[TM] InAl2PAs2 (#119): average electron effective mass = 0.34 mₑ
[PBEsol] KNaBaSn (#216) (remark: doubtful): average electron effective mass = 0.27 mₑ
[GLLB-SC] B3N2P (#119): average electron effective mass = 0.45 mₑ
[r²SCAN] Ag2B2SeS3 (P1): average electron effective mass = 0.76 mₑ
[PBEsol] Hf2Ru3Sn (#164) (remark: doubtful: the gap is so narrow that the bands may be inverted): average electron effective mass = 0.25 mₑ
[HSE06+D3(BJ)] SnBiTe3 (#148): average electron effective mass = 0.09 mₑ
[r²SCAN] Be3PbS3Se (#156): average electron effective mass = 1.10 mₑ
[PBEsol] Cs2MnF2Cl4 (#139): average electron effective mass = 1.22 mₑ
[r²SCAN] GaAl2NP2 (Imm2): average electron effective mass = 0.20 mₑ
[r²SCAN] LiZnSBr (P3m1): average electron effective mass = 0.24 mₑ
[EV93] TlInTeS4 (I-4): average electron effective mass = 0.59 mₑ
[PBEsol] NaCd2InSeS3 (#8): average electron effective mass = 0.16 mₑ